YGe2NbO8 (I-4m2), Bi substituting for Ge (site 1 of 2), 1 in 6
functional: DFT (r2SCAN)
remark: doubtful: the moment doesn't fit the electron count, so bands are partly filled on this k-mesh
net spin magnetization integrated over the cell: 0.777 Bohr magnetons
max. atomic spin moment m$_s$: 0.128 Bohr magnetons

WTaSSe$_3$ (Cm, No. 8), niobium substituting for tantalum (next to 1 S and 5 Se), 1-in-4 replacement
functional: rVV10
mean density of states in a window of roughly ±0.4 eV centred on E$_F$: 0.388 states/eV per atom

PtTiS$_3$Te (P3m1, No. 156), arsenic substituting for sulfur (site 3 of 3), 16.7% As substitution
functional: r2SCAN+D3(BJ)
mean density of states in a window of roughly ±0.4 eV centred on E$_F$: 0.457 states/eV per atom

Ru$_5$Ti$_4$Ge (P4/mmm, No. 123), (101) surface, slab thickness = 9.0 Å
functional: DFT (r2SCAN)
mean density of states in a window of roughly ±0.2 eV centred on E$_F$: 0.401 states/eV per atom

MoO2, (111) film, about 8 Å thick, with S for the outermost O
functional: DFT (LDA)
magnetization M: 0.2 μB/atom

Ga$_2$BaGe$_2$ (Cmcm, No. 63)
functional: DFT (r2SCAN)
a-axis lattice constant: 4.380 angstrom
lattice parameter b: 10.82 angstrom
c: 10.20 angstrom
mass per unit volume: 5.798 g/cm3
mean nearest-neighbour distance: 2.706 angstrom
minimum interatomic distance: 2.532 angstrom

ordered Mg$_{0.125}$Cd$_{0.5}$Zn$_{0.375}$S (Cm, No. 8), copper substituting for cadmium (site 3 of 4), 25% Cu substitution
functional: DFT-PBEsol
remark: doubtful: the cells may be in different spin or electronic states, so their differences needn't come from the stated change
calculated widest gap in the density of states around E$_F$: 1.231 eV

ordered Sb$_2$Se$_{1.5}$Te$_{1.5}$, nanosheet
functional: TPSS
remark: doubtful
conduction band minimum below the vacuum level: 4.6 eV

Sr$_2$N$_2$F (C2/c, No. 15), (010) surface, slab thickness = 4.2 Å
functional: DFT (r2SCAN)
WF: 2.1 eV

GaN, slab cut parallel to the (110) plane, approximately 8 Å thick, with Al on the outermost Ga sites
functional: vdW-DF3-opt1
remark: doubtful
WF: 4.6 eV

AlMoNbTi (P4mm, No. 99), (110) surface, slab thickness = 6.9 Å
functional: hybrid DFT (HSE06)
calculated E$_{gap}$: 0.0 eV

LaAcS$_4$, slab cut parallel to the (010) plane, ≈8-Å-thick layer with the outermost Ac substituted by Sc, indices in the ordered crystal's lattice basis
functional: DFT-PBEsol
conduction band minimum below the vacuum level: 3.7 eV

InMg$_2$SrGe (I4mm, No. 107)
functional: DFT-PBEsol
lowest optical-branch frequency at the BZ center (negative for an imaginary mode): 85.67 cm⁻¹

ordered Sn$_{0.6}$Ge$_{0.4}$S$_{0.4}$Se$_{1.6}$ (Cm, No. 8), nanosheet, layer count 1
functional: HSE06+D3
calculated E$_{gap}$: 1.1 eV

CuBa$_2$O$_3$ (Immm, No. 71)
functional: DFT (LDA)
remark: doubtful: it includes the strain energy of another functional's geometry
ΔH$_f$: -2.3 eV atom⁻¹

ordered Cd$_{0.4}$Zn$_{0.6}$S$_{0.8}$Se$_{0.2}$ (I$\bar{4}$m2, No. 119), (100) surface, slab thickness = 5.9 Å
functional: N12
calculated E$_{gap}$: 2.0 eV

GaPdLa$_2$ (P4/mmm, No. 123), (110) surface, slab thickness = 5.1 Å
functional: TASK
WF: 2.0 eV

Sc$_2$Se$_3$ (P$\bar{3}$m1, No. 164), nanosheet, 2L
functional: PET-OMAD-S+D3(BJ) (machine-learned potential)
cleaving energy: 0.6 J/m2

AuLaSTe (Pbcm, No. 57), iodine substituting for sulfur, 1-in-8 replacement
functional: MACE-MPA-0+D3(BJ) (machine-learned potential)
substitution energy E$_{sub}$: 0.8 eV

AlMnTlF$_6$ (P312, No. 149), oxygen substituting for fluorine, 1-in-18 replacement
functional: hybrid DFT (HSE06)
a-axis lattice constant: 5.289 angstrom
c: 6.114 angstrom
mean dopant–nearest-neighbour distance: 1.745 angstrom
change in average atomic volume: -1.398 %

Pd$_5$YSi (P4/mmm, No. 123)
functional: r2SCAN-L
mean density of states in a window of roughly ±0.4 eV centred on E$_F$: 0.176 states/eV per atom

NbTa$_2$AsP$_2$ (Amm2, No. 38), (010) surface, slab thickness = 19.9 Å
functional: hybrid DFT (HSE06)
WF: 4.3 eV

cuprite Cu$_2$O, rhenium substituting for copper, 1-in-16 replacement
functional: DFT (r2SCAN)
substitution energy E$_{sub}$: 3.4 eV

Mg2Cd2SeTe3 (R3m)
functional: vdW-DF2
calculated widest gap in the density of states around E$_F$: 0.703 eV
calculated HOMO-LUMO gap: 0.703 eV